DFT results

AgGaS2O8 (space group C2/m) by DFT-HSE06 => mean atomic volume 13.1 Å³ per atom
(100)-oriented SrNi2Si surface (space group Pmmn), t_film = 4.0 Å by r²SCAN+rVV10 => specific surface energy 1.51 J/m2
TaMoS4 (space group Pmma), 2D form, 3 layers thick by r²SCAN+D3(BJ) => electron work function 6.14 eV
Ga4BAs3Sb2 (space group R3m) by DFT-r2SCAN => unit-cell parameter a 4.014 Å, cell parameter along the c axis 49.45 Å, volumetric mass density 5.471 g/cm^3, mean distance to the closest neighbouring atom 2.413 Å, shortest interatomic contact 2.285 Å
(110)-oriented Ca2Ni3O8 surface (space group C2/m), t_film = 10.0 Å by DFT-HSE06 => computed minimum direct energy gap 2.049 eV
W2Mo8Cr (space group C2/m), (100) surface, 15.3 Å film by DFT-PBEsol => specific surface energy 3.78 J/m2
LiH3NI (space group P2_1), V_{H}⁰ defect (site 2 of 3), simulation box of 48 atoms by DD-PBE0 => computed electronic gap between occupied and empty levels 4.622 eV, M_tot per cell 1 μB, maximum site-projected spin moment 0.316 μB
LaNi2GeN (space group Cmcm) by PET-OMat-S (machine-learned potential) => G_VRH 67.23 GPa, Hill Young's modulus EH 173.9 GPa, Poisson's ratio (Hill) 0.293, longitudinal acoustic velocity (polycrystalline average) 5.458 km s⁻¹, polycrystalline shear wave velocity 2.953 km s⁻¹, ΘD (elastic) 399.9 K
KNiAu3C6N6 (space group P312), N_{C}⁰ defect, simulation box of 34 atoms by PBEsol+DMFT => max. long-lived d moment (PM state) 1.786 μB, largest instantaneous d-shell moment m_inst 1.864 μB
Mn2FeB2 (space group P4/mbm) by DFT-r2SCAN => N(E) within ~0.4 eV of EF 0.484 states/eV per atom, spin polarization near the Fermi level 35.00 %, maximum site-projected spin moment 2.450 μB
ScNaNb2O7 (space group C2) by DFT-HSE06 => volumetric mass density 3.796 g/cm^3, mean distance to the closest neighbouring atom 1.903 Å, unit-cell parameter a 6.628 Å, unit-cell parameter b 9.208 Å, cell parameter along the c axis 5.348 Å, conventional-cell β 101.4 degrees
Ba2NiSi3 (space group P-62m), Ga substituting for Si (site 1 of 2), 1 in 18 by DFT-HSE06 => substitutional energy 0.22 eV